DFT results

Q: What does r2SCAN ΔSCF on r2SCAN+rVV10 geometries give for a surface Ru atom (bonded to H and 9 Ru, and to Si of the adsorbate; 0.1 Å above the adsorbate-free surface's top heavy atom; one of 3 alike) beside reacted SiH3(NiPr2) (split into C6H14NSi (on Ru) and 3 × H (on Ru)) on bare Ru(0001) (coverage 0.99 per nm²) (remark: its lab check passed, but had no case like this; other products may be lower)?
A: The core-level Ru 3d5/2 binding energy (from the Fermi level, calibrated to one measured line) is 279.63 eV, the core-level Ru 3d5/2 binding-energy shift (relative to the substrate's own line) is -0.37 eV, the initial-state part of the Ru 3d5/2 shift (relative to the substrate's own line) is -0.39 eV and the final-state (screening) part of the Ru 3d5/2 shift (relative to the substrate's own line) is 0.02 eV.

Q: What does RPBE ΔSCF on r2SCAN+rVV10 geometries give for a surface Ru atom (bonded to 6 Al and 4 Ru, and to Hf and I of the adsorbate; 0.1 Å above the adsorbate-free surface's top heavy atom; one of 2 alike) beside intact adsorbed HfI4 on clean RuAl(110) slab (surface concentration Γ = 1.00 nm⁻²) (remark: its lab check passed, but had no case like this; partly dissociated, with a bond stretched by over 18%; its calibration, in a metal, may not carry over)?
A: The core-level Ru 3d5/2 binding energy (from the Fermi level, calibrated to one measured line) is 279.05 eV.

Q: What does PBEsol ΔSCF on r2SCAN+rVV10 geometries give for a Ru atom (in C9H9O3Ru; bonded to 7 C, and to Pt of the surface) of the adsorbed product of the step Ru(dmbd)(CO)3 → C9H9O3Ru* + H* (Ru(dmbd)(CO)3 dissociates at a C-H bond of one of the diene's methyls; dmbd = 2,3-dimethylbutadiene) on bare Pt(111) (coverage 0.94 per nm²) (remark: its lab check passed, but had no case like this; the program warned about the relaxation's electronic state; its calibration, in a metal, may not carry over; the product may have lower forms; less sure for a transition metal in a compound)?
A: The core-level Ru 3d5/2 binding energy (from the Fermi level, calibrated to one measured line) is 280.43 eV.